Calculated properties

When the gas-phase insertion Pt(CH3)3Cp + SiCl2 → Pt(SiCl2CH3)(CH3)2Cp is calculated with ωB97X-D3(BJ), the Pt-C distance (reacting bond in the first reactant) is 2.05 Å, the Pt-C Mayer bond order (reacting bond in the first reactant) is 0.94 and the Hirshfeld charge on the Pt in the first reactant is 0.49 e.

When Cr on W's site in W2N (I41/amd) is calculated with RPBE on r2SCAN geometries (remark: not checked against measurements; the host's order may not be its lowest), the solution energy (against bulk Cr and bulk W) is -0.50 eV.

We ran r2SCAN-D4//ωB97X-D3(BJ) on the protolytic elimination of HCl from MoO₂(CH₃O)Cl + CH₃OH to form MoO₂(CH₃O)₂ in the gas phase (remark: the same calculation in ωB97M-V missed its lab check on transition metals' reaction enthalpies) and found that its reaction enthalpy at 298 K is 14.5 kJ/mol.

We ran hybrid DFT (HSE06) on As_Ga near the pseudomorphic In₀.₅Ga₀.₅As/InP(001) heterointerface (In₀.₅Ga₀.₅As side of interface 1, depth 5.2 Å, 4 As first neighbours) (remark: one site in one model) and found that its net spin moment (charge state +1) is 1 μB, its length of the As atom's shortest bond, to As (charge state +1) is 2.535 Å, its intrinsic atomic orbital (IAO) charge of the As atom (charge state +1) is 0.25 e and its largest Hirshfeld spin of one atom, on As (charge state +1) is 0.17 μB.